Calculated properties

At the rev-vdW-DF2//r2SCAN+rVV10 level, the reaction N-H* + MoOF4 → N-MoOF3* + HF at a full inhibitor layer of acetic acid (bound by AcOH + NH2* → C2H3O2* + NH3; 4.3 per nm²), less one molecule per cell, on a-Si3N4 slab terminated by NH2 (4.3 nm⁻²) and NH (4.3 nm⁻²) (surface cell area 1.16 nm²) (remark: not checked against measurements; its edge-sharing tetrahedra may be unusually reactive; one patch of a glass that a learned potential made; the slab has a lower form) shows an E_TS relative to the separated reactants of 0.09 eV, an activation energy from the adsorbed state of 1.15 eV, a transition-state destabilization by the inhibitor (positive if raised), inhibited minus uninhibited surface at their respective best sites of 0.68 eV, a ΔE_r for forming the adsorbed products from the non-interacting reactants of -0.62 eV and a ΔE, separated reactants → separated products of -0.09 eV.

According to ωB97M-V//r2SCAN+rVV10, the reaction Hf(NMe2)4 → HfC8H24N4(H)* (in which the surface's O-H bond parts, with what it took from the surface in brackets; Hf(NMe2)4 = tetrakis(dimethylamido)hafnium) at a full inhibitor layer of hexamethyldisilazane (bound by SiMe3(NHSiMe3) + H* → SiC3H9* + SiC3H11N; 2.5 per nm²), less one molecule per cell, on amorphous HfO2 with 6.7 OH per 100 Å² of surface (surface cell area 1.19 nm²) (remark: not checked against measurements; one patch of a glass that a learned potential made) has an E_TS relative to the separated reactants of -0.91 eV, an activation energy from the adsorbed state of 0.23 eV and a transition-state destabilization by the inhibitor (positive if raised), inhibited minus uninhibited surface at their respective best sites of 1.74 eV.

At the HSE06-D3(BJ)//r2SCAN+rVV10 level, the reaction O-[C6H15Si]* + Hf(NMe2)4 → O-Hf(NMe2)3* + [C6H15Si]NMe2 (Hf(NMe2)4 = tetrakis(dimethylamido)hafnium) at a full inhibitor layer of butyl(dimethylamino)dimethylsilane (bound by SiMe2(nBu)(NMe2) + H* → SiC6H15* + C2H7N; 2.1 per nm²) on amorphous SiO2 with 4.1 OH per 100 Å² of surface (surface cell area 1.45 nm²) (remark: not checked against measurements; from a constrained structure, not a true saddle; one patch of a glass that a learned potential made; the slab has a lower form; the true top may be higher) shows an E_TS relative to the separated reactants of 1.09 eV and an activation energy from the adsorbed state of 1.99 eV.

According to optB88-vdW//r2SCAN+rVV10, the reaction Hf(NEtMe)4 → C12H31HfN4* + H* (by C-H scission; Hf(NEtMe)4 = tetrakis(ethylmethylamido)hafnium) at a full inhibitor layer of (dimethylamino)trimethylsilane (bound by SiMe3(NMe2) → SiC5H14N* + ½ H2; 1.9 per nm²), less one molecule per cell, on clean ruthenium (0001) surface (surface cell area 1.57 nm²) (remark: not checked against measurements; an unconfirmed saddle; the inhibitors move aside, over an unknown barrier) has an E_TS relative to the separated reactants of -1.82 eV, an activation energy from the adsorbed state of 0.51 eV and a transition-state destabilization by the inhibitor (positive if raised), inhibited minus uninhibited surface at their respective best sites of 0.80 eV.

According to r2SCAN+rVV10, the reaction Mo(C6H6)2 → C12H11Mo* + H* (by C-H scission) at a full inhibitor layer of (dimethylamino)trimethylsilane (bound by SiMe3(NMe2) → SiC5H14N* + ½ H2; 2.0 per nm²) on clean tungsten (110) surface (surface cell area 1.48 nm²) (remark: not checked against measurements; a structure isn't fully relaxed; the inhibitors move aside, over an unknown barrier) has an E_TS relative to the separated reactants of 1.07 eV and a transition-state destabilization by the inhibitor (positive if raised), inhibited minus uninhibited surface at their respective best sites of 4.92 eV.

According to optB88-vdW//r2SCAN+rVV10, the reaction [C4H9S]* + GaCl3 → Cl* + [C4H9S]GaCl2* at a full inhibitor layer of butanethiol (bound by BuSH → C4H9S* + ½ H2; 5.9 per nm²), less one molecule per cell, on clean molybdenum (110) surface (surface cell area 1.54 nm²) (remark: not checked against measurements; the top may be a constrained point on the way into the layer) has an E_TS relative to the separated reactants of -0.07 eV.

According to ωB97M-V//r2SCAN+rVV10, the reaction O-H* + Hf(NMe2)4 → O-Hf(NMe2)3* + HNMe2 (Hf(NMe2)4 = tetrakis(dimethylamido)hafnium) at a full inhibitor layer of acetic acid (bound by AcOH + OH* → C2H3O2* + H2O; 5.4 per nm²), less one molecule per cell, on amorphous Al2O3 with 7.2 OH per 100 Å² of surface (surface cell area 1.11 nm²) (remark: not checked against measurements; from a constrained structure, not a true saddle; one patch of a glass that a learned potential made; the reference layer relaxed to a lower form; the slab has a lower form) has an E_TS relative to the separated reactants of 0.90 eV and an activation energy from the adsorbed state of 2.00 eV.

According to optB88-vdW//r2SCAN+rVV10, the reaction AlMe2(OiPr) → C5H12AlO* + H* (by C-H scission; AlMe2(OiPr) = isopropoxodimethylaluminium) at a full inhibitor layer of acetic acid (bound by AcOH → C2H3O2* + ½ H2; 6.7 per nm²), less one molecule per cell, on clean copper (111) surface (surface cell area 1.48 nm²) (remark: not checked against measurements; the inhibitors move aside, over an unknown barrier) has an E_TS relative to the separated reactants of 0.45 eV, an activation energy from the adsorbed state of 1.67 eV, a transition-state destabilization by the inhibitor (positive if raised), inhibited minus uninhibited surface at their respective best sites of 0.88 eV and a ΔE_r for forming the adsorbed products from the non-interacting reactants of -0.70 eV.

At the r2SCAN on r2SCAN+rVV10 geometries level, the reaction P-O + H2 → P-H + H-O of one molecule with one P-O bond in P2O5-SiO2 glass with an atomic ratio Si:P of 8:1 (model composition Si32P4O74) (arithmetic mean across 3 typical bonds) (remark: barely checked against measurements; the glass is a bond-switching model; probably about 0.2 eV too low, to judge by coupled cluster on molecules; the H passes by way of another atom; at some sites a higher saddle may lie on the way) shows a transition-state energy relative to the gas-phase molecule and pristine glass of 2.41 eV and a barrier height from the molecule's lowest-energy configuration adjacent to the bond of 2.33 eV.

According to rev-vdW-DF2//r2SCAN+rVV10, the reaction Mo(PhEt)2 → Mo(PhEt)* + PhEt* (Mo(PhEt)2 = bis(ethylbenzene)molybdenum) at a full inhibitor layer of aniline (bound by aniline → C6H6N* + ½ H2; 4.5 per nm²) on bare TiN(100) (1.78 nm² cell) (remark: not checked against measurements; a structure isn't fully relaxed; a surface atom is drawn up, over an unknown barrier; from a constrained structure, not a true saddle; its electronic state is in doubt) has an E_TS relative to the separated reactants of 4.99 eV and a transition-state destabilization by the inhibitor (positive if raised), inhibited minus uninhibited surface at their respective best sites of 4.78 eV.

At the r2SCAN on r2SCAN+rVV10 geometries level, the reaction Ge-O + H2 → Ge-H + H-O of one molecule with one Ge-O bond in glassy GeO2 (scission of a representative 1.75 Å bond, with 4 O around the attacked germanium and 2 Ge subtending 132° at the leaving oxygen) (remark: barely checked against measurements; a learned potential made the glass; probably about 0.2 eV too low, to judge by coupled cluster on molecules; reducing the cations instead may be far more favourable) shows a transition-state energy relative to the gas-phase molecule and pristine glass of 2.04 eV and a barrier height from the molecule's lowest-energy configuration adjacent to the bond of 2.04 eV.

According to optB88-vdW//r2SCAN+rVV10, the reaction O-H* + Hf(NMe2)4 → O-Hf(NMe2)3* + HNMe2 (Hf(NMe2)4 = tetrakis(dimethylamido)hafnium) at a full inhibitor layer of butanethiol (bound by BuSH + OH* → C4H9S* + H2O; 3.0 per nm²) on hydroxylated monoclinic ZrO2(-111), with 4.5 bridging OH per nm² (1.33 nm² cell) (remark: not checked against measurements) has an E_TS relative to the separated reactants of 0.23 eV, an activation energy from the adsorbed state of 1.52 eV, a transition-state destabilization by the inhibitor (positive if raised), inhibited minus uninhibited surface at their respective best sites of 2.45 eV, a ΔE_r for forming the adsorbed products from the non-interacting reactants of -0.71 eV and a ΔE, separated reactants → separated products of -0.65 eV.

At the r2SCAN+rVV10 level, the reaction Si-O + H2O → Si-OH + H-O of one molecule with one Si-O bond in glassy Zn2SiO4 (one typical bond, r(Si–O) = 1.62 Å, CN(attacked Si) = 4 O, CN(leaving O) = 1 Si + 2 Zn, θ at O = 120°, 141° relative to the bond) (remark: barely checked against measurements; a learned potential made the glass; other bonds change too; probably about 0.2 eV too low, to judge by coupled cluster on molecules; the search is unsure in glasses with a metal; the highest of 2 saddles; the attacked bond doesn't fully break) shows a transition-state energy relative to the gas-phase molecule and pristine glass of 0.66 eV.

At the rev-vdW-DF2 on r2SCAN+rVV10 geometries level, the reaction Si-C + NH3 → Si-NH2 + H-C of one molecule with one Si-C bond in amorphous SiCN:H dielectric whose H atomic fraction is 39% (represented by Si36N22C28H54) (one typical bond, r = 1.85 Å, θ(Si–C–X) = 104°/111°/116°, nearest neighbors of attacked Si: 1 N and 3 C, of leaving C: 1 H and 3 Si) (remark: barely checked against measurements; the glass is a bond-switching model; probably about 0.2 eV too low, to judge by coupled cluster on molecules) shows a transition-state energy relative to the gas-phase molecule and pristine glass of 3.22 eV and a barrier height from the molecule's lowest-energy configuration adjacent to the bond of 3.60 eV.